compound  symmetry  system  functional  work function [eV]  lab value
LaGa2H2  P-3m1  (01-11) surface  r2SCAN meta-GGA  3.76  -
(11-2) Tl5Hg2Te5 surface  C2/m  -  r2SCAN+rVV10  4.58  -
(001) YMg4Pd surface  Pmma  -  r2SCAN meta-GGA  3.22  -
(01-12) Ba3O2Cl surface  P-3m1  -  r2SCAN meta-GGA  2.48  -
(20-3) Li5Mg2Ag5 surface  C2/m  -  r2SCAN meta-GGA  2.84  -
(110) PrZnGa3 surface  I4mm  -  r2SCAN meta-GGA  3.81  -
(211) YVB4 surface  Pbam  -  r2SCAN meta-GGA  3.90  -
(101) ScCoGe surface  Pnma  -  r2SCAN meta-GGA  3.47  -
(310) Ta4Nb4Ru surface  I4/mmm  -  r2SCAN+rVV10  3.89  -
Sn5Se7  C2/m  (20-1) surface  r2SCAN meta-GGA  4.53  -
(10-11) Tb2NiSi3 surface  P6/mmm  no spin  r2SCAN meta-GGA  3.25  -
RaRhP  P213  (110) surface  r2SCAN meta-GGA  1.86  -
(114) TiW2Re surface  Immm  -  r2SCAN meta-GGA  4.33  -
(112) Pd2Si surface  I4/mmm  -  r2SCAN meta-GGA  4.84  Pd2Si (P-62m): work function 5.1 eV (approximate mid-value of reported values)
(001) MgNiIn4 surface  I4/mcm  no spin  r2SCAN+rVV10  3.72  -
B2 TiAl  Pm-3m  (310) surface  r2SCAN meta-GGA  4.01  -
(332) CuAl2-type Ta2Ni surface  I4/mcm  no spin  r2SCAN meta-GGA  4.32  -
(001) Ho5SiS5 surface  C2/m  -  r2SCAN meta-GGA  3.87  -
Hf5Al3C  P63/mcm  (10-10) surface  r2SCAN meta-GGA  4.71  -
(010) Hf2TiC2 surface  C2/m  -  r2SCAN meta-GGA  3.66  -
(011) Sc6Co2In surface  Immm  -  r2SCAN meta-GGA  3.91  -
(20-21) ScCuSi surface  P-62m  -  r2SCAN meta-GGA  4.05  -
(101) Tb5SnTe5 surface  C2/m  -  r2SCAN+rVV10  3.71  -
(10-11) Ti4GaC2 surface  P63/mmc  -  r2SCAN+rVV10  3.83  -
(001) MgCoNi surface  Imma  -  r2SCAN meta-GGA  4.01  -
(110) Co3Al2Si surface  P4/mmm  -  r2SCAN meta-GGA  4.96  -
(111) L12 ScIn3 surface  -  -  r2SCAN meta-GGA  4.09  -
(001) Nb2CuSi2 surface  C2/m  -  r2SCAN+rVV10  4.88  -
(100) Mn2Co surface  Cmcm  -  r2SCAN meta-GGA  4.44  -
(131) Ti3Zn2Ga surface  Cmmm  -  r2SCAN meta-GGA  4.32  -
(100) SrPtSn surface  Pnma  -  r2SCAN+rVV10  2.48  -
(20-1) Sm2RhCu surface  P21/m  -  r2SCAN meta-GGA  2.82  -